{"formula": "F-terminated monoclinic HfO₂(001) (7.6 bridging F/nm²)", "case": "surface Hf atom (bonded to 4 O and 2 F, and to O of the adsorbate; 1.0 Å below the adsorbate-free surface's top heavy atom) beside intact adsorbed MeOH, at a coverage of 0.95/nm²", "xc": "PBEsol ΔSCF on r2SCAN+rVV10 geometries", "remark": "its lab check passed, but had no case like this; one of several forms of this termination; the surface is metastable, as it has a lower form; less sure for a transition metal in a compound", "core-level Hf 4f7/2 binding-energy shift (relative to the substrate's own line) [eV]": 0.15}